With PBE0@PBE, we obtain for SnMg₄SiO₈ (F4̄3m) a calculated energy gap of 5.49 eV. Calculations on MoW₂Nb (Pm) (at 4 gigapascals) with PBEsol yield a calculated energy gap of 0.00 eV. With HSE06, we obtain for Al₄B₄P₅As₃ (P3m1) a calculated energy gap of 0.55 eV. With SCAN, we obtain for Ta3WHfC5 (Imm2) a calculated energy gap of 0.00 eV.